{"compound": "hexagonal SrCu2Si", "space_group": "P63/mmc, No. 194", "method": "DFT (r2SCAN)", "formation energy [eV atom⁻¹]": -0.32}
{"compound": "tetragonal TbIr4B4", "space_group": "P42/n, No. 86", "method": "DFT (r2SCAN)", "remark": "4f levels left out", "calculated energy gap including spin-orbit interaction [eV]": 0.00}
{"compound": "monoclinic Cu2InTeS2", "space_group": "Cc, No. 9", "method": "DFT (r2SCAN)", "Bader volume averaged over Cu sites [Å3]": 14.7, "Bader volume averaged over In sites [Å3]": 20.1, "Bader volume averaged over Te sites [Å3]": 34.3, "Bader volume averaged over S sites [Å3]": 25.3}
{"compound": "orthorhombic BaAg6Zn6", "space_group": "Immm, No. 71", "method": "DFT (r2SCAN)", "Bader volume averaged over Ba sites [Å3]": 24.2, "Bader volume averaged over Ag sites [Å3]": 19.4, "Bader volume averaged over Zn sites [Å3]": 15.4}
{"compound": "tetragonal Ba3Mn2O6", "space_group": "I4/mmm, No. 139", "method": "r2SCAN+U", "C11 [GPa]": 157, "C12 [GPa]": 91.7, "C13 [GPa]": 68.2, "C33 [GPa]": 167, "C44 [GPa]": 48.3, "C66 [GPa]": 92.1}
{"compound": "monoclinic TlAgMnBr5", "space_group": "C2/c, No. 15", "method": "r2SCAN+U+rVV10", "normalized first moment of the occupied Mn 3d projected density of states about EF [eV]": -3.74, "electron occupation of the 4p subshell per bromine atom": 5.5, "normalized first moment of the occupied Br 4p projected density of states about EF [eV]": -2.06}
{"compound": "monoclinic C18H12CoN2S2", "space_group": "P21/c, No. 14", "method": "r2SCAN+rVV10", "convex hull distance ΔE_hull [meV per atom]": 190, "cohesive energy [eV atom⁻¹]": 5.35, "density [g/cc]": 1.85}
{"compound": "tetragonal EuAu5Ga", "space_group": "I-4m2, No. 119", "method": "DFT (r2SCAN)", "electron occupation of the 4s subshell per gallium atom": 1.4, "normalized first moment of the occupied Ga 4s projected density of states about EF [eV]": -6.63, "electron occupation of the 4p subshell per gallium atom": 2.3, "normalized first moment of the occupied Ga 4p projected density of states about EF [eV]": -4.05}
{"compound": "C14H22Cd2N6O12", "space_group": "P-1", "method": "r2SCAN+rVV10", "mh* (DOS) [m₀]": 11, "valence band effective density of states Nv at 300 K [cm^-3]": 9.6e+20, "energy separation ΔE to the next valence band [eV]": 0.05}
{"compound": "tetragonal ZnGa4Al4", "space_group": "I4/mmm, No. 139", "method": "DFT (r2SCAN)", "shear modulus G [GPa]": 14.6, "E [GPa]": 41.2, "lateral contraction ratio ν": 0.41, "density [g/cc]": 5.11, "bulk modulus of elasticity [GPa]": 74.2, "universal anisotropy index A^U": 0.17}
{"compound": "tetragonal SrIrZnGa2", "space_group": "P4/mmm, No. 123", "method": "DFT (r2SCAN)", "ħω_p [eV]": 2.89, "rms band velocity at the Fermi level [×10⁵ m/s]": 3.47, "ρλ [×10⁻¹⁶ Ω m²]": 22.5, "smallest principal plasma frequency [eV]": 2.87, "plasma frequency along the direction where it is highest [eV]": 2.94, "product of bulk resistivity and mean free path (ρ0λ) along the optimal axis [×10⁻¹⁶ Ω m²]": 22.3}
{"compound": "Sc4Cu3In", "space_group": "R-3m", "method": "DFT (r2SCAN)", "lightness in the CIE L*a*b* color space": 69, "a* coordinate in CIELAB color space": 3, "CIE b*": -2, "CIELAB chroma": 4}
{"compound": "orthorhombic CsBeCrSe3", "space_group": "Cmcm, No. 63", "method": "r2SCAN+rVV10", "total magnetic moment per atom [μB per atom]": 0.00}
{"compound": "KSrPd4", "space_group": "F-43m", "method": "DFT (r2SCAN)", "ε2^inter(0.5 eV)": 14, "ε2^inter(0.75 eV)": 10, "ε2^inter(1 eV)": 17, "ε2^inter(1.25 eV)": 22, "ε2^inter(1.5 eV)": 28, "ε2^inter(2 eV)": 14}
{"compound": "Sc2HfTaN4", "space_group": "P2/m", "method": "DFT (r2SCAN)", "C11 [GPa]": 496, "C12 [GPa]": 135, "C13 [GPa]": 152, "C22 [GPa]": 493, "C23 [GPa]": 157, "C33 [GPa]": 474}
{"compound": "orthorhombic Ta6NbPd", "space_group": "Cmmm, No. 65", "method": "DFT (r2SCAN)", "B0 [GPa]": 201}
{"compound": "tetragonal Ti2RhPd", "space_group": "P4/mmm, No. 123", "method": "DFT (r2SCAN)", "ρλ figure of merit along the worst transport axis [×10⁻¹⁶ Ω m²]": 9.80}
{"compound": "monoclinic Cs3TmAc2Se6", "space_group": "C2/m, No. 12", "method": "r2SCAN+rVV10", "electron effective mass mn* (density of states) [m₀]": 1.1, "conduction band effective density of states Nc at 300 K [cm^-3]": 3.1e+19, "energy difference between the first and second conduction bands [eV]": 0.35, "hole effective mass mp* [m₀]": 1.3, "mh* (DOS) [m₀]": 2.2, "valence band effective density of states Nv at 300 K [cm^-3]": 8.1e+19}
{"compound": "monoclinic CeVF6", "space_group": "C2/m, No. 12", "method": "r2SCAN+U", "saturation magnetic polarisation Js [T]": 0.24}
{"compound": "orthorhombic Sr2Pd3Al5", "space_group": "Ibam, No. 72", "method": "DFT (r2SCAN)", "real part of the dielectric function at 633 nm": -11, "imaginary permittivity ε″ at 633 nm": 10}
{"compound": "orthorhombic Ba2Ag2Au", "space_group": "Amm2, No. 38", "method": "DFT (r2SCAN)", "unscreened Drude plasma energy [eV]": 3.23, "lowest unscreened intraband plasma energy over electric-field directions [eV]": 3.01, "lowest bulk plasmon energy [eV]": 7.69, "−ε′/ε″ (633 nm)": 0.73, "opaque-surface solar absorptance α_sol [%]": 43, "luminous transmittance of a 10 nm thick film [%]": 50}
{"compound": "tetragonal Au8Si", "space_group": "I4/mmm, No. 139", "method": "DFT (r2SCAN)", "volume [Å^3/atom]": 17.3}
{"compound": "hexagonal PtCu", "space_group": "P-6m2, No. 187", "method": "DFT (r2SCAN)", "ε2^inter(3 eV)": 11, "ε2^inter(5 eV)": 4.9}
{"compound": "monoclinic MgMnF5", "space_group": "P21/c, No. 14", "method": "r2SCAN+U", "electron effective mass mn* (density of states) [m₀]": 11, "conduction band effective density of states Nc at 300 K [cm^-3]": 9.6e+20, "ΔE to next CB (same spin) [eV]": 0.10, "hole effective mass mp* [m₀]": 20, "mh* (DOS) [m₀]": 18, "valence band effective density of states Nv at 300 K [cm^-3]": 1.9e+21}
{"compound": "triclinic CuV2O6", "space_group": "P-1, No. 2", "method": "DFT (r2SCAN)", "average partial charge on copper by Bader partitioning [e]": 1.33, "average partial charge on vanadium by Bader partitioning [e]": 2.31, "average partial charge on oxygen by Bader partitioning [e]": -0.99}
{"compound": "BaLa2ZnO5", "space_group": "I4/mcm", "method": "DFT (r2SCAN)", "electron eff. mass (ab plane) [m₀]": 0.72, "electron effective mass along c [m₀]": 2.5}
{"compound": "monoclinic KCu3S2", "space_group": "C2/m, No. 12", "method": "DFT (r2SCAN)", "b-axis hole mass mh,b [m₀]": 0.32, "hole mass 24° off the ab-plane normal [m₀]": 3.8, "[10−1] hole mass [m₀]": 11}
{"compound": "PaNH2", "space_group": "Pmmn", "method": "r2SCAN shifted to the HSE06 gap", "refractive index along the a axis at 589 nm": 3.44, "refractive index along the b axis at 589 nm": 3.45, "refractive index at 589 nm for light polarized along c": 3.43}
{"compound": "monoclinic Y5Pt2O12", "space_group": "C2/m, No. 12", "method": "DFT (r2SCAN)", "C11 [GPa]": 294, "C12 [GPa]": 97.0, "C13 [GPa]": 110, "C22 [GPa]": 302, "C23 [GPa]": 101, "C33 [GPa]": 244}
{"compound": "trigonal KLiReBr6", "space_group": "P-31c, No. 163", "method": "r2SCAN+rVV10", "Bader volume averaged over K sites [Å3]": 21.9, "Bader volume averaged over Li sites [Å3]": 3.8, "Bader volume averaged over Re sites [Å3]": 15.0, "Bader volume averaged over Br sites [Å3]": 38.5}
{"compound": "orthorhombic Ca6Pd2Sn", "space_group": "Immm, No. 71", "method": "DFT (r2SCAN)", "Bader volume averaged over Ca sites [Å3]": 17.7, "Bader volume averaged over Pd sites [Å3]": 40.0, "Bader volume averaged over Sn sites [Å3]": 59.6}
{"compound": "tetragonal Y2Mn3RuSi4", "space_group": "P-4m2, No. 115", "method": "DFT (r2SCAN)", "saturation magnetic polarisation Js [T]": 0.22, "spin polarization of the density of states at the Fermi level [%]": 23}